First-principles data

[DFT-PBE] Sr2HfSnO6 in P4/mmm, 4.5 GPa: volume strain ε_V = -2.725 %